Computed values

When the (010) surface of Mg5Rh6Bi (Cmmm) (6.6 Å film) is calculated with HSE (remark: doubtful: it includes the strain energy of another functional's geometry), the surface energy is 1.76 J/m².

When the (001) face of AlRu6Ti5 (Immm) (6.4 Å thick layer) is calculated with HSE, the computed band gap Eg is 0.00 eV.

When the (001) surface of CoPd2 (Immm) (4.0 Å film) is calculated with r²SCAN, the net spin moment is 1.06 μB/atom.

When As8Cd4GeSn3 (I-4m2) is calculated with r²SCAN, the enthalpy of formation is -0.15 eV/atom.